{"formula": "[TiF(H₂O)₅]3+ cation in aqueous media", "case": "octahedral, singlet", "xc": "ωB97M-V/SMD//B3LYP-D4 with no outer waters", "Wiberg bond order from Ti to F": 1.02, "lowest Wiberg bond order from Ti to water": 0.45, "highest Wiberg bond order from Ti to water": 0.56}
{"formula": "aqueous species TiOF₄²⁻", "case": "distorted square pyramidal, singlet", "xc": "ωB97M-V/SMD//B3LYP-D4 with no outer waters", "Wiberg bond order from Ti to F": 0.54, "Wiberg bond order from Ti to oxo": 1.71}